| Formula | Symmetry | Case | Theory | Remark | Result |
|---|---|---|---|---|---|
| Ti2Ga | I4/mmm | neutral Ga vacancy, 27-atom cell, Ga-rich | hybrid DFT (HSE06) | doubtful: it includes the strain energy of another functional's geometry | defect formation enthalpy ΔHf 1.86 eV |
| Hf2ZrS4Se2 | Cm | - | DFT (PBEsol) | doubtful | electron effective mass 0.53 m0 |
| BaAg3Sb2 | P-1 | neutral Sb vacancy (5-fold site), 24-atom cell | DFT (r2SCAN) | - | near-Fermi-level density of states (DOS, window half-width ≈ 0.4 eV) 0.239 states/eV per atom |
| TiMn2O6 | P-31m | (10-10)-oriented surface, 16.5 Å film | GAM | not the ground state | largest atomic spin magnetic moment 2.976 μ_B |
| ordered W0.5Mo0.5 | P4/nmm | - | r2SCAN+SOC | - | near-Fermi-level density of states (DOS, window half-width ≈ 0.4 eV) 0.504 states/eV per atom |
| Ba3Sn2BiO9 | P-3m1 | neutral Bi-on-Sn antisite, 30-atom cell | DFT (r2SCAN) | - | mean radial shift ⟨Δr⟩ of the defect's first neighbours (negative if inward) 0.056 angstrom; largest displacement magnitude among host-lattice atoms 0.080 angstrom |
| La2NiGa6 | Fm-3m | - | BEEF-vdW | doubtful: it includes the strain energy of another functional's geometry | E_form -0.57 eV/atom |
| Hf2V2C3 | C2/m | (001)-oriented surface, 10.0 Å film | HISS | - | calculated energy gap 0.00 eV |
| ScMnAl | Imma | - | DFT (PBEsol) | - | near-Fermi-level density of states (DOS, window half-width ≈ 0.4 eV) 1.056 states/eV per atom |
| TaVW4Mo2 | P-4m2 | neutral W vacancy (Vac_{W}) (site 3 of 3), 32-atom cell, from the pure elements | DFT-LDA | doubtful: it includes the strain energy of another functional's geometry | defect formation enthalpy ΔHf 4.44 eV |
| TaVMo | P4/nmm | - | r2SCAN+SOC | - | near-Fermi-level density of states (DOS, window half-width ≈ 0.2 eV) 1.049 states/eV per atom |
| Ni4Zn | I4/m | (110)-oriented surface, 3.9 Å film | PBEsol+SOC | - | near-Fermi-level density of states (DOS, window half-width ≈ 0.2 eV) 1.624 states/eV per atom; largest atomic spin magnetic moment 0.558 μ_B; maximum absolute local orbital moment 0.054 μ_B |
| As | P-3m1 | sheet, 2 layers | rVV10 | - | EA 4.29 eV |
| Nb3VSe8 | Imm2 | - | HSE06+D3(BJ) | - | net spin moment 0.33 μB per atom |
| Y2PtTe | - | (11-20)-oriented film, about 10 Å thick (on the ordered crystal's own axes), with Ir for the outermost Pt | DFT-LDA | - | near-Fermi-level density of states (DOS, window half-width ≈ 0.2 eV) 0.619 states/eV per atom |
| RhSn4 | P4/nbm | (100)-oriented surface, 12.6 Å film | DFT-LDA | doubtful: it includes the strain energy of another functional's geometry | surface energy σ 1.16 J/m^2 |
| Mg2Pb2TeSSe2 | P-1 | - | LAK | doubtful: it includes the strain energy of another functional's geometry | enthalpy of mixing ΔH_mix from the C2/m end members MgPbSSe and MgPbTeSe 25.25 meV per atom |
| SbAuF6 | P-1 | H-on-F substitution (HF) (site 2 of 3), 1 in 24 | hybrid DFT (HSE06) | - | calculated max. energy gap near EF 3.415 eV; calculated occupied-unoccupied gap 3.415 eV |
| caesium trifluoromethoxide | P2_1/c | neutral F vacancy (VF) (2-fold site), 24-atom cell | hybrid DFT (HSE06) | - | calculated max. energy gap near EF 3.370 eV; calculated occupied-unoccupied gap 3.370 eV; total spin moment ms of the cell 1 μ_B; largest atomic spin magnetic moment 0.218 μ_B |
| Ta3Al2C | P4132 | Na substituting for Al, 1 in 8 | DFT (r2SCAN) | - | calculated occupied-unoccupied gap 0.000 eV |
| ordered Hf0.5Zr0.5B2 | P6/mmm | (11-20)-oriented surface, 6.3 Å film | DFT (r2SCAN) | - | near-Fermi-level density of states (DOS, window half-width ≈ 0.2 eV) 0.368 states/eV per atom |
| Ti2BN | Cmcm | neutral N vacancy (VN), 32-atom cell | r2SCAN+rVV10 | - | near-Fermi-level density of states (DOS, window half-width ≈ 0.4 eV) 0.395 states/eV per atom |
| TmAu2 | I4/mmm | (001)-oriented surface, 9.0 Å film | PBEsol+SOC | - | workfunction 4.65 eV |
| Sr3Cr2O8 | C2 | (100)-oriented surface, 8.6 Å film | DFT (r2SCAN) | - | ionization potential (IP) 3.99 eV |
| Pt5PdNi6 | Immm | - | r2SCAN+rVV10 | - | near-Fermi-level density of states (DOS, window half-width ≈ 0.4 eV) 1.059 states/eV per atom; spin polarization around the Fermi energy -61.46 %; largest atomic spin magnetic moment 0.960 μ_B |
| Cu4Ga3AlSe8 | P1 | neutral Se vacancy (VSe) (site 7 of 8), 32-atom cell, from the pure elements | DFT-LDA | doubtful: it includes the strain energy of another functional's geometry | defect formation enthalpy ΔHf 3.11 eV |
| cadmium cyanamide | I-42d | (110)-oriented surface, 13.8 Å film | hybrid DFT (HSE06) | - | calculated min. direct gap 3.937 eV |
| Co2CuSn4 | R-3m | - | vdW-DF-C09 | - | near-Fermi-level density of states (DOS, window half-width ≈ 0.2 eV) 0.569 states/eV per atom |
| Ag3InSn2 | Cmcm | - | DFT-LDA | - | near-Fermi-level density of states (DOS, window half-width ≈ 0.4 eV) 0.342 states/eV per atom |
| ordered AlAs0.5Sb0.5 | R-3m | neutral Al vacancy (VAl), 28-atom cell, from the pure elements | r2SCAN+SOC | doubtful: it includes the strain energy of another functional's geometry | defect formation enthalpy ΔHf 0.32 eV |
| LiScI4 | C2/m | nanosheet, 2 layers | rVV10 | - | cleavage energy 0.28 J/m^2 |
| FrLuO2 | P63/mmc | neutral Lu vacancy, 32-atom cell | PBEsol+SOC | doubtful: the moment doesn't fit the electron count, so bands are partly filled on this k-mesh | total spin moment ms of the cell 2.85 μ_B; largest atomic spin magnetic moment 0.335 μ_B; maximum absolute local orbital moment 0.038 μ_B |